First-principles data

Compound  Symmetry  Case  Theory  Calculated band gap [eV]
orthorhombic In₄GeSb₂Se  Fmm2  -  AM05  0.0
hexagonal Nb₂GaB  P6₃/mmc  -  PBEsol+DMFT  0.0
cubic ZrCoNiSn(110) surface  F4̄3m  6.6 Å film  r²SCAN  0.0
tetragonal In₂Al₃As₃Sb₂  I4̄m2  -  r²SCAN  1.0
cubic TaWCr₂(110) surface  Fm3̄m  8.6 Å film  PBEsol+DMFT  0.0
monoclinic Pd₄AuSn(100) surface  C2/m  8.4 Å film  PBEsol+DMFT  0.0
monoclinic Ag₃Cl₅  C2/m  -  r²SCAN+rVV10  0.0
AgZn2Ga  R3m  (11-20) surface, 7.3 Å film  HSE06  0.0
In2PSb  C2  -  HSE06  0.6
La4AgAl  P4/mmm  (110) surface, 10.9 Å film  vdW-DF3-opt2  0.0
Hf2MnAu9  P4/mmm  -  LDA  0.0
monoclinic V₄W₅  C2/m  -  HSE12s  0.0